Simulation summary

Q: What does r2SCAN give for Ca$_{4}$SeS$_{3}$ in P4/mmm, #123?
A: The minimum Ca–S interatomic distance is 2.82 Å and the minimum Ca–Se interatomic distance is 2.88 Å.

Q: What does r2SCAN give for LaAg$_{5}$F$_{8}$ in I$\bar{4}$m2, #119 (remark: has imaginary modes; without LO-TO splitting)?
A: The top zone-centre optical mode is 416 cm-1.